Simulation summary

With RPA@r2SCAN, we obtain for NbMo2W (P4/mmm) a ΔH_mix relative to NbW3 (P4/mmm) and NbMo3 (P4/mmm) of -17.37 meV per atom.